## Cu2Zr3Hf (P4mm)
LDA results
density of states within about 0.2 eV of the Fermi level: 0.623 states/eV per atom

## Ir2RbAs2 (I4/mmm)
HSE06 results
remark: without LO-TO splitting
highest zone-center phonon: 268 cm-1

## CuV (P4/mmm), on the lattice of VPt
PET-OMat-S (machine-learned potential) results
lowest optical phonon at the zone centre (negative if imaginary): 164.1 cm⁻¹

## Zn4Cu (I4/mmm), on the lattice of Pt4Cu
HSE06 results
remark: without LO-TO splitting
highest zone-center phonon: 175 cm-1

## Ag3As (Pmmn)
MACE-MPA-0 (machine-learned potential) results
volume: 18 Å³/atom

## InNi2Mg (P4/mmm)
PBEsol results
resistivity at 300 K: 8 μΩ cm

## AuCuRb2C4 (Pmmm), at 1 GPa
HSE06 results
volume: 25 Å³/atom

## Sn2HfS6 (R-3)
r2SCAN+D3(BJ) results
formation energy: -1.0 eV/atom

## InAu4Ni (P4/mmm), on the lattice of NiAu4Ag
SevenNet-l3i5 (machine-learned potential) results
lowest optical phonon at the zone centre (negative if imaginary): 33.96 cm⁻¹

## Cu3Sn (P63/mmc)
MACE-MPA-0 (machine-learned potential) results
formation energy: 0.0 eV/atom
expt.: Cu3Sn (ε): formation enthalpy = -30 kJ/mol, or -0.0777 eV/atom

## SnZn2AuLa (I4mm)
LAK results
density of states within about 0.2 eV of the Fermi level: 0.385 states/eV per atom

## ScYSe2 (P4/mmm)
HSE06 results
lowest optical phonon at the zone centre (negative if imaginary): 48.06 cm⁻¹